DFT results

At the HISS+SOC level, the (100) surface of Mg2HfO4 (C2/m) (21.1 Å film) shows a CBM depth below vacuum of 1.61 eV.